Simulation summary

Formula	Symmetry	Case	Functional	Remark	Result
4H-carborundum	-	Er-on-Si substitution, 4H structure, k site of the Si sublattice, defect charge +1, 2 unpaired spins, 1E20 defects/cm3, scattering by free electrons and holes omitted, mean over crystal directions	r2SCAN + T-matrix and Boltzmann transport	this method missed its lab check on dopants that give free carriers; the defect's scattering is probably a little low; leaves out scattering by the defect's spin or reorientation; rough, as its electronic state depends on the k-points; sensitive to a small gap between the defect's levels	lattice thermal conductivity at 300 K (with only the defect's force-constant change) 174 W/(m K)
zinc-blende AlAs	F-43m	Ta on Al's site, charge +2, no free-carrier scattering, 1e20 defects/cm³	PBEsol (partly with r2SCAN force constants) + T-matrix and Boltzmann transport	the same calculation in r2SCAN missed its lab check on dopants that give free carriers; from a small supercell, whose images affect the defect strongly	lattice thermal conductivity at 300 K (with only the defect's mass change) 27.6 W/(m K)
monoclinic hafnium dioxide	No. 14	P-on-O substitution, threefold-coordinated O site, charge state +1, P relaxed off-site into an interstitial–vacancy-like configuration, free-carrier scattering neglected, defect concentration 1×10²⁰ cm⁻³, directionally averaged	HSE06 (partly with r2SCAN force constants) + T-matrix and Boltzmann transport	the same calculation in r2SCAN missed its lab check on dopants that give free carriers; the defect's scattering is probably a little low; the host's anharmonic force constants fit less well than usual	lattice thermal conductivity at 300 K (with only the defect's force-constant change) 10.2 W/(m K)
InP (indium monophosphide)	-	Au interstitial, defect charge +1, carrier-phonon scattering not included	r2SCAN + T-matrix and Boltzmann transport	this method missed its lab check on dopants that give free carriers; the defect's scattering is probably a little low; rough, as it's largely extrapolated to long waves	lattice thermal conductivity at 300 K (1e21 defects/cm³) 5.64 W/(m K)
ZnTe (zinc telluride)	-	Sn-on-Zn substitution, uncharged defect, tin relaxed away from the ideal site, effectively an interstitial with an adjacent vacancy	PBEsol (partly with r2SCAN force constants) + T-matrix and Boltzmann transport	the same calculation in r2SCAN missed its lab check	lattice thermal conductivity at 300 K (1e17 defects/cm³) 21.5 W/(m K); lattice thermal conductivity at 300 K (1e18 defects/cm³) 20.8 W/(m K); lattice thermal conductivity at 300 K (1e19 defects/cm³) 16.5 W/(m K); lattice thermal conductivity at 300 K (1e20 defects/cm³) 8.11 W/(m K); lattice thermal conductivity at 300 K (1e21 defects/cm³) 2.97 W/(m K)
AlN (aluminium nitride)	-	Ni interstitial, charge state +1, 1 unpaired electron, free-carrier scattering neglected, defect concentration 1×10²⁰ cm⁻³, directionally averaged	r2SCAN + T-matrix and Boltzmann transport	this method missed its lab check on dopants that give free carriers; the defect's scattering is probably a little low; leaves out scattering by the defect's spin or reorientation	lattice thermal conductivity at 300 K (with only the defect's force-constant change, as if it had no mass) 120 W/(m K)
MgO	Fm-3m	interstitial As, charge -1, no free-carrier scattering, 1e20 defects/cm³	r2SCAN + T-matrix and Boltzmann transport	this method missed its lab check on dopants that give free carriers; the defect's scattering is probably a little low	lattice thermal conductivity at 300 K (with only the defect's force-constant change, as if it had no mass) 28.7 W/(m K)
InN (indium mononitride)	-	Zr-on-In substitution, N_defect = 1e20 cm^-3, charge state +1, free-carrier scattering omitted	PBEsol (partly with r2SCAN force constants) + T-matrix and Boltzmann transport	the same calculation in r2SCAN missed its lab check on dopants that give free carriers; the defect's scattering is probably a little low; the host's gap nearly or wholly closes in this functional	lattice thermal conductivity at 300 K (perpendicular to c) 78.1 W/(m K); lattice thermal conductivity at 300 K (along c) 83.3 W/(m K)
ZnInGaO4	R3m	Co on Zn's site, ordered model, neutral, 3 unpaired electrons, 1e20 defects/cm³	HSE06 (partly with r2SCAN force constants) + T-matrix and Boltzmann transport	the same calculation in r2SCAN missed its lab check; leaves out scattering by the defect's spin or reorientation; the real, disordered material conducts heat much less well	lattice thermal conductivity at 300 K (perpendicular to c) 27.8 W/(m K); lattice thermal conductivity at 300 K (along c) 17.7 W/(m K)
c-boron monophosphide	-	H-on-P substitution, -1 charge state, 1 unpaired spin, H displaced from the lattice site on relaxation, without phonon-carrier scattering	r2SCAN + T-matrix and Boltzmann transport	this method missed its lab check on dopants that give free carriers; leaves out scattering by the defect's spin or reorientation	lattice thermal conductivity at 300 K (1e17 defects/cm³) 471 W/(m K); lattice thermal conductivity at 300 K (1e18 defects/cm³) 455 W/(m K); lattice thermal conductivity at 300 K (1e19 defects/cm³) 357 W/(m K); lattice thermal conductivity at 300 K (1e20 defects/cm³) 161 W/(m K)
GaN (gallium mononitride)	-	Bi-on-Ga substitution, q = +2, defect density 1×10²⁰ cm⁻³, without phonon-carrier scattering, orientational average	HSE06 (partly with r2SCAN force constants) + T-matrix and Boltzmann transport	the same calculation in r2SCAN missed its lab check on dopants that give free carriers; the defect's scattering is probably a little low; from a small supercell, whose images affect the defect strongly	lattice thermal conductivity at 300 K (with only the defect's force-constant change) 170 W/(m K)
tetragonal germanium oxide	-	H interstitial, charge state +1, free-carrier scattering neglected, directionally averaged	HSE06 (partly with r2SCAN force constants) + T-matrix and Boltzmann transport	the same calculation in r2SCAN missed its lab check on dopants that give free carriers; the defect's scattering is probably a little low	lattice thermal conductivity at 300 K (1e17 defects/cm³) 52.5 W/(m K); lattice thermal conductivity at 300 K (1e18 defects/cm³) 52.4 W/(m K); lattice thermal conductivity at 300 K (1e19 defects/cm³) 52.0 W/(m K); lattice thermal conductivity at 300 K (1e20 defects/cm³) 48.4 W/(m K); lattice thermal conductivity at 300 K (1e21 defects/cm³) 33.0 W/(m K)
cubic indium sesquioxide	-	Ba-on-In substitution, S6 site of the In sublattice, net charge -1, ignoring scattering by free electrons and holes	HSE06 (partly with r2SCAN force constants) + T-matrix and Boltzmann transport	the same calculation in r2SCAN missed its lab check on dopants that give free carriers; the defect's scattering is probably a little low; rough, as an atom is too loosely held to be harmonic	lattice thermal conductivity at 300 K (1e17 defects/cm³) 12.8 W/(m K); lattice thermal conductivity at 300 K (1e18 defects/cm³) 12.7 W/(m K); lattice thermal conductivity at 300 K (1e19 defects/cm³) 12.4 W/(m K); lattice thermal conductivity at 300 K (1e20 defects/cm³) 10.3 W/(m K); lattice thermal conductivity at 300 K (1e21 defects/cm³) 5.73 W/(m K)
ZnO (zinc monoxide)	-	Sb-on-Zn substitution, charge state +2, 1 unpaired electron, free-carrier scattering neglected, defect concentration 1×10²⁰ cm⁻³, directionally averaged	HSE06 (partly with r2SCAN force constants) + T-matrix and Boltzmann transport	the same calculation in r2SCAN missed its lab check on dopants that give free carriers; the defect's scattering is probably a little low; leaves out scattering by the defect's spin or reorientation	lattice thermal conductivity at 300 K (free paths limited by boundaries to 20 nm) 7.96 W/(m K); lattice thermal conductivity at 300 K (free paths limited by boundaries to 100 nm) 12.3 W/(m K); lattice thermal conductivity at 300 K (free paths limited by boundaries to 1000 nm) 15.9 W/(m K)
ZnSe (zinc monoselenide)	-	F-on-Se substitution, defect charge +1, F in a relaxed off-site position, scattering by free carriers excluded, 1e20 defects per cm³	r2SCAN + T-matrix and Boltzmann transport	this method missed its lab check on dopants that give free carriers; the defect's scattering is probably a little low; rough, as a distortion around the defect is nearly unstable	lattice thermal conductivity at 300 K (with only the defect's force-constant change) 8.68 W/(m K)
beta-gallia	-	As interstitial, q = +5, defect density 1×10²⁰ cm⁻³, without phonon-carrier scattering, orientational average	r2SCAN + T-matrix and Boltzmann transport	this method missed its lab check on dopants that give free carriers; the defect's scattering is probably a little low	lattice thermal conductivity at 300 K (free paths limited by boundaries to 20 nm) 4.01 W/(m K); lattice thermal conductivity at 300 K (free paths limited by boundaries to 100 nm) 5.85 W/(m K); lattice thermal conductivity at 300 K (free paths limited by boundaries to 1000 nm) 8.97 W/(m K)
AlSb (aluminium antimonide)	-	Mo-on-Al substitution, q = +1, S = 2/2, without phonon–carrier scattering, n_def = 1×10²⁰ cm⁻³	r2SCAN + T-matrix and Boltzmann transport	this method missed its lab check on dopants that give free carriers; the defect's scattering is probably a little low; leaves out scattering by the defect's spin or reorientation	lattice thermal conductivity at 300 K (with only the defect's force-constant change) 35.5 W/(m K)
Si (elemental silicon)	-	Pd interstitial, electrically neutral	HSE06 (partly with r2SCAN force constants) + T-matrix and Boltzmann transport	the same calculation in r2SCAN missed its lab check; rough, as an atom is too loosely held to be harmonic	lattice thermal conductivity at 300 K (1e17 defects/cm³) 172 W/(m K); lattice thermal conductivity at 300 K (1e18 defects/cm³) 164 W/(m K); lattice thermal conductivity at 300 K (1e19 defects/cm³) 133 W/(m K); lattice thermal conductivity at 300 K (1e20 defects/cm³) 64.9 W/(m K); lattice thermal conductivity at 300 K (1e21 defects/cm³) 16.5 W/(m K)
Ge (germanium)	-	substitutional Nb atom, q = 0, S = 1/2, Nb displaced from the lattice site, akin to an interstitial–vacancy complex, defect density 1e20 cm⁻³	r2SCAN + T-matrix and Boltzmann transport	this method missed its lab check; leaves out scattering by the defect's spin or reorientation; rough, as its electronic state depends on the k-points	lattice thermal conductivity at 300 K (with only the defect's mass change) 58.6 W/(m K); lattice thermal conductivity at 300 K (with only the defect's force-constant change) 27.3 W/(m K)
GaP (gallium monophosphide)	-	B interstitial, N_defect = 1e20 cm^-3, charge state +1, free-carrier scattering omitted	PBEsol (partly with r2SCAN force constants) + T-matrix and Boltzmann transport	the same calculation in r2SCAN missed its lab check on dopants that give free carriers; the defect's scattering is probably a little low; from a small supercell, whose images affect the defect strongly	lattice thermal conductivity at 300 K (with only the defect's force-constant change, as if it had no mass) 25.6 W/(m K)
cubic boron monoarsenide	No. 216	W interstitial, electrically neutral	r2SCAN + T-matrix and Boltzmann transport	this method missed its lab check; rough, as it's largely extrapolated to long waves; rough, as a distortion around the defect is nearly unstable	lattice thermal conductivity at 300 K (1e21 defects/cm³) 22.1 W/(m K)
α-aluminium oxide	No. 167	Ta-on-Al substitution, charge q = 0, 2S = 2, n_def = 1×10²⁰ cm⁻³, direction-averaged	HSE06 (partly with r2SCAN force constants) + T-matrix and Boltzmann transport	the same calculation in r2SCAN missed its lab check; leaves out scattering by the defect's spin or reorientation; may not be converged in the phonon mesh; the force constants are rough	lattice thermal conductivity at 300 K (free paths limited by boundaries to 20 nm) 10.2 W/(m K); lattice thermal conductivity at 300 K (free paths limited by boundaries to 100 nm) 14.7 W/(m K); lattice thermal conductivity at 300 K (free paths limited by boundaries to 1000 nm) 19.8 W/(m K)
monoclinic zirconium oxide	-	Fe interstitial, charge +3, 3 unpaired electrons, no free-carrier scattering, 1×10²⁰ defects/cm³, axes a < b < c	PBEsol (partly with r2SCAN force constants) + T-matrix and Boltzmann transport	the same calculation in r2SCAN missed its lab check on dopants that give free carriers; the defect's scattering is probably a little low; leaves out scattering by the defect's spin or reorientation; the host's anharmonic force constants fit less well than usual	lattice thermal conductivity at 300 K (along a) 8.56 W/(m K); lattice thermal conductivity at 300 K (along b) 9.96 W/(m K); lattice thermal conductivity at 300 K (perpendicular to a and b) 7.62 W/(m K)
cubic BN (boron nitride)	No. 216	Co-on-B substitution, defect conc. 1E20/cm³, zero charge, 2 unpaired e⁻	HSE06 (partly with r2SCAN force constants) + T-matrix and Boltzmann transport	the same calculation in r2SCAN missed its lab check; leaves out scattering by the defect's spin or reorientation; rough, as its electronic state depends on the k-points; the force constants are rough	lattice thermal conductivity at 300 K (with only the defect's mass change) 400 W/(m K); lattice thermal conductivity at 300 K (with only the defect's force-constant change) 320 W/(m K)